Calculated properties

PBE run on (110) CrAu4 surface [I4/m, tetragonal], 13.8 Å film finished: net magnetic moment μ = 0.81 μB per atom
revPBE run on (11-20) FePt surface [R-3m, rhombohedral], 9.4 Å film finished: net magnetic moment μ = 1.63 μB per atom
LDA run on Mn2FeO6 [Cmce, orthorhombic] (remark: not the ground state) finished: net magnetic moment μ = 0.89 μB per atom
PBE run on KEuAu2Al2 [Cm, monoclinic] finished: net magnetic moment μ = 1.16 μB per atom